Simulation summary

Crystal & System & Functional & Remark & Peak absorption cross section at the oxygen K edge (1st peak out of 3) [Mb] & O K-edge XAS peak cross-section (peak 2 of 3) [Mb] & O K-edge absorption cross section at the 3rd of 3 peaks [Mb] \\
\hline
low-density a-InGaZnO4 (ρ = 5.53 g/cm³) & O atom (of a hydroxyl; neighbours Ga at 2.03 Å (which has 5 O), In at 2.08 Å (4 O); H at 0.981 Å; 0.98 Å from the defect) at interstitial H (charge +1; as a hydroxyl; nearest metals Ga at 2.4 Å, In at 2.7 Å, Ga at 2.8 Å, Zn at 2.9 Å and In at 3.5 Å), 1 eV broadening, energy scale calibrated to ZnO's measured peak & LAK with a full core hole on r2SCAN geometries & not checked against measurements; a learned potential made the glass & 0.32 & 1.45 & 0.47 \\